Formula & Symmetry & System & Theory & Remark & Bulk modulus [GPa] & observed \\
\hline
4H hexagonal metallic silver & - & started as P63/mmc & EAM (force field) & - & 104 & Ag (Fm-3m): bulk modulus 104 GPa (300 K) \\
Co3RuSi8 & Pmmm & - & PET-OMat-S (machine-learned potential) & - & 165 & - \\
ordered ZrS0.5Se1.5 & P3m1 & - & GFN1-xTB (tight binding) & doubtful: it relaxed to a cell whose proportions differ from the given one's by over 8% & 48 & - \\
CoNi2PdSi8 & Cm & - & MACE-MPA-0 (machine-learned potential) & - & 159 & - \\
CoNiAu2Sn4 & C2/m & - & WC & - & 120 & - \\
face-centered cubic lanthanum metal & - & - & WC & - & 27 & bulk modulus 23.1 GPa (fcc) \\
CuPt-ordered Al0.5Ga0.5As & R3m & - & PBE & - & 64 & - \\
Cd2InGa3O8 & R-3m & - & PBEsol & - & 160 & - \\